DFT results

r2SCAN+rVV10 gives ScSnSe3 in P-31m, trigonal a shear modulus μ of 13 GPa and an elastic modulus of 33 GPa.